First-principles data

Within RPBE//rev-vdW-DF2, adsorbed CF3CHCHC(CF3)O on θ-CuAl2(101) with mixed Al/Cu termination (remark: the same calculation in rev-vdW-DF2 missed its lab check; the surface itself rearranges) is found to have an energy of adsorption (negative = exothermic) of -1.03 eV and a formation energy relative to H2O(g), CH4(g), HF(g) and H2(g) of 9.90 eV.
An O atom (bonded to 2 In and 2 Zn at 1.96 to 2.24 Å) in amorphous In-Zn oxide (In:Zn = 1:2) (defect-free, quenched sample 4) was studied in HSE06 on r²SCAN geometries (remark: such values missed their lab check; a learned potential made the glass), where its ¹⁷O quadrupole coupling constant (C_Q) equals -1.85 MHz.
Bi on Si's site next to Zn on Si's site in diamond cubic Si in Fd-3m (charge 0, spin 1/2, about Cs symmetry, nucleus: Bi with 3 Si at 2.61 to 2.63 Å and 1 Zn at 2.66 Å, part of the defect, 3.82 Å from the atom with the most spin) was studied in r²SCAN on HSE06 geometries (remark: probably depends on the cell's size), where its site spin magnetisation (Voronoi-cell integration) equals 0.007 electrons.
the reaction Ir(cod)(Cp)* → Ir(Cp)* + cod* on Ir(211) precovered with 7.7 CO per nm² (1.82 nm² cell, cod: 1,5-cyclooctadiene) was studied in harmonic transition-state theory on RPBE//rev-vdW-DF2 (remark: the barrier may be too high, as the path starts above the reactants' lowest state; no saddle was found on the path; may be too fast, as any rise to the separated fragments isn't counted; the reactant is unbound in this method, so this means little), where its log10 of the forward rate coefficient in s⁻¹ at 200 °C equals -68.6, its log10 of the forward rate coefficient in s⁻¹ at 300 °C equals -54.2 and its log10 of the forward rate coefficient in s⁻¹ at 400 °C equals -44.0.